Computed values

compound	symmetry	case	theory	net magnetic moment [μB/atom]	experiment
Sr3NiO4	Pm-3m	lattice parameters set to Sr3PbO4 values	DFT (r2SCAN)	0.25	-
lead manganese tungstate (Pb2MnWO6)	C2/m	parallel spin configuration	hybrid DFT (HSE06)	0.50	-
β-cobalt metal	-	-	DFT-PBEsol	1.61	saturation moment per atom 1.7 μB (fcc, bulk phase value)
Gd3Fe3AlGa2	Amm2	-	DFT (r2SCAN)	3.04	-
cubic perovskite BaNpO3	-	-	hybrid DFT (HSE06)	0.60	-
HfZr2CrC4	P1	P1 order	DFT (r2SCAN)	0.25	-
NbCo3NiAg	R3m	under 4 GPa	hybrid DFT (HSE06)	0.88	-
CeAg3As2	P-3m1	-	DFT-PBEsol	0.15	-